r2SCAN+U+rVV10 run on TlVCl3 (P63/mmc) finished: hull distance = 0.0 meV per atom, density = 4.93 g/cm³, heat of formation with spin-orbit effects included = -1.417 eV per atom
DFT (r2SCAN) run on Hf2AlN (R-3m) finished: unscreened Drude plasma frequency ħω_p = 4.49 eV, lowest volume plasmon energy E_p = 16.06 eV, opaque-surface solar absorptance α_sol = 45 %, luminous transmittance T_lum for a 10 nm thin film = 21 %, hyperbolic spectral bandwidth Δ(ħω) = 0.00 eV, interband ε_2 averaged over 800–2500 nm = 24